PET-OMat-S (machine-learned potential) run on HfN3TiZr (P3m1, #156), neutral point defect V_{Zr}, 24-atom cell, from the pure elements finished: E_form = 2.6 eV
r²SCAN run on AlGa3In2N6 (P3m1, #156), neutral point defect V_{Ga} (site 1 of 3), 36-atom cell, from the pure elements finished: E_form = 7.5 eV
GGA-PBE run on A15 AlMo3 (Pm-3n, #223), neutral point defect H_{i}, 32-atom cell, Mo-rich finished: E_form = 0.5 eV
PBEsol+D4 run on CuP2 (P21/c, #14), neutral point defect V_{P} (4-fold site), 24-atom cell, P-rich finished: E_form = 2.5 eV
PET-MAD-S 1.6 (machine-learned potential) run on SSeZr (P-6m2, #187), neutral point defect V_{Se}, 24-atom cell, from the pure elements (remark: doubtful: it includes the strain energy of another functional's geometry) finished: E_form = 2.2 eV
r²SCAN run on Mg3Zn3S5Se (P3m1), neutral Zn-on-Mg antisite (site 3 of 3), 36-atom cell, from the pure elements finished: E_form = 1.4 eV
GGA-PBE run on Ruddlesden–Popper O7Sr3Ti2, neutral point defect V_{Ti}, 24-atom cell, from the pure elements finished: E_form = 14.6 eV
GGA-PBEsol run on C2Na2Pd (P-3m1, #164), neutral point defect V_{C}, 30-atom cell, from the pure elements (remark: doubtful) finished: E_form = 3.4 eV
PBE+D3 run on Hg3Li (P63/mmc, #194), neutral point defect H_{i}, under +1.2% of biaxial strain in the (0001) plane, 24-atom cell, Hg-rich (remark: doubtful: it includes the strain energy of another functional's geometry) finished: E_form = 1.4 eV
GGA-PBE run on ordered Ge0.4Si0.6 (Cm, #8), neutral point defect V_{Ge} (next to 1 Ge and 3 Si), 30-atom cell, Si-rich (remark: doubtful: it includes the strain energy of another functional's geometry) finished: E_form = 2.0 eV
MACE-MPA-0 (machine-learned potential) run on AlB2GaP4 (P3m1, #156), neutral point defect B_{P} (site 2 of 4), 32-atom cell, from the pure elements finished: E_form = 1.3 eV
rev-vdW-DF2 run on S3TaTeW (P3m1, #156), neutral point defect S_{i}, 24-atom cell, from the pure elements finished: E_form = 3.3 eV
SevenNet-l3i5 (machine-learned potential) run on Ba2CuHgO4 (P4/mmm, #123), neutral point defect V_{O} (6-fold site), 32-atom cell, from the pure elements finished: E_form = 2.1 eV
DFT-LDA run on Se4TaTe4W3 (P3m1, #156), neutral point defect Te_{Se} (site 1 of 4), 36-atom cell, from the pure elements (remark: doubtful: it includes the strain energy of another functional's geometry) finished: E_form = 0.5 eV
r²SCAN run on Hf3S6Se2Sn, neutral point defect Se_{S} (next to 2 Hf and 1 Sn) in a sheet, 36-atom cell, from the pure elements finished: E_form = 0.3 eV
MACE-MPA-0 (machine-learned potential) run on Ir3O8Sn (P2/m, #10), neutral point defect Sn_{Ir} (site 2 of 2), 24-atom cell, from the pure elements finished: E_form = -2.3 eV